{"compound": "Cu2Sb-type MnAlGe", "system": "ε_biax = +2% in the (110) plane, all other strains zero", "experiment": "unstrained MnAlGe (Cu2Sb type, P4/nmm): saturation moment per atom 0.567 μB (spontaneous moment)", "method": "rev-vdW-DF2", "net moment [μB/atom]": 0.66}
{"compound": "hexagonal ZrMoS2Te2", "space_group": "P-6m2, #187", "method": "MVS", "net moment [μB/atom]": 0.00}
{"compound": "Cs3CuF6", "space_group": "P-1", "system": "at 4 GPa", "method": "r²SCAN+D3(BJ)-ATM", "net moment [μB/atom]": 0.20}
{"compound": "orthorhombic Pd4Ni", "space_group": "Immm, #71", "system": "at the lattice parameters of Rh4Ni", "method": "rVV10", "net moment [μB/atom]": 0.45}
{"compound": "L21 MnFe2Si", "system": "ε_biax = +0.8% in the (110) plane", "experiment": "unstrained MnFe2Si (L2_1, Fm-3m): saturation moment per atom 0.44 μB", "method": "DFT (LDA)", "net moment [μB/atom]": 0.75}
{"compound": "monoclinic LiLu2RuO6", "space_group": "P21/c, #14", "system": "-2.4% [010] uniaxial strain", "method": "r²SCAN-L", "net moment [μB/atom]": 0.30}
{"compound": "orthorhombic FeAl", "space_group": "Imma, #74", "system": "P = 4 GPa", "method": "hybrid DFT (HSE06)", "remark": "doubtful: the cells may differ in a second way, such as a distortion that only some of them made, so their differences needn't come from the stated change", "net moment [μB/atom]": 1.15}
{"compound": "tetragonal FeCo2Pd", "space_group": "P4mm, #99", "method": "HLE17", "net moment [μB/atom]": 1.65}
{"compound": "TaNiCo", "space_group": "P63/mmc", "system": "on the lattice of TaIrCo", "method": "hybrid DFT (HSE06)", "net moment [μB/atom]": 0.69}
{"compound": "Ti3Pd2Zn", "space_group": "P4mm", "method": "DFT (PBEsol)", "net moment [μB/atom]": 0.08}
{"compound": "Rb2CrF5", "space_group": "P4/mmm", "system": "+1.5% biaxial strain in the (001) plane", "method": "DFT (PBEsol)", "net moment [μB/atom]": 0.00}
{"compound": "ScCo2Sn", "space_group": "Fm-3m", "system": "+3% biaxial strain in the (001) plane, other dimensions held", "experiment": "unstrained ScCo2Sn (Fm-3m): saturation moment per atom 0.255 μB (at 4.2 or 5 K)", "method": "r²SCAN+rVV10", "net moment [μB/atom]": 0.34}